First-principles data

gas-phase ion-pair formation e⁻ + Si(CH2SiMe3)F3 → SiF3⁻ + CH2SiMe3⁺ (rearranged) + e⁻
functional: CCSD(T)//ωB97X-D3(BJ)
remark: not checked against measurements
thermochemical threshold energy at 0 K: 8.57 eV

gaseous SiHF2I, name: difluoroiodosilane
functional: binary-encounter-Bethe (BEB) theory on G0W0 levels//ωB97X-D3(BJ)
remark: not checked against measurements
electron-impact ionization rate coefficient (Maxwellian electrons, kT = 2 eV): 2.4e-16 m³/s
electron-impact ionization rate coefficient (Maxwellian electrons, kT = 3 eV): 2e-15 m³/s
electron-impact ionization rate coefficient (Maxwellian electrons, kT = 5 eV): 1.3e-14 m³/s
electron-impact ionization rate coefficient (Maxwellian electrons, kT = 10 eV): 6.9e-14 m³/s